Al4ISe2S [No. 8] was studied in DFT-PBE, where its average Al-site bond length (first coordination sphere) equals 3.437 Å.
Within DFT-r2SCAN, Al2NAs [Cm] (remark: doubtful: the result may have an error that comes from the set-up or the analysis) is found to have an average Al-site bond length (first coordination sphere) of 2.117 Å.
Within DFT-PBEsol, ordered In0.5Al1.5O3 [No. 8] is found to have an average Al-site bond length (first coordination sphere) of 1.865 Å.
Within DFT-PBE, WCrAl8 [C2/m] is found to have an average Al-site bond length (first coordination sphere) of 2.701 Å.